DFT results

Pt₅Ni₂Ge₄ (P3m1, No. 156) | MACE-MPA-0 (machine-learned potential) (remark: without LO-TO splitting) | highest-frequency Γ mode without LO–TO splitting: 263 cm⁻¹